Calculated properties

HSE06 on r2SCAN geometries gives an In atom (bonded to 5 O; 3.73 Å from the defect) at an O vacancy (charge +2; the missing O was bonded to 1 In, 1 Ga and 1 Zn; nearest metals Ga at 2.1 Å, In at 2.4 Å, Zn at 2.4 Å, Zn at 2.8 Å and In at 3.2 Å) in low-density amorphous structure of InGaZnO4 at 5.24 grams per cubic centimetre (remark: such values missed their lab check, which had only other elements; a learned potential made the glass; the sign means little, as η is near 1) a ¹¹⁵In nuclear quadrupole coupling constant (C_Q) of -269 MHz.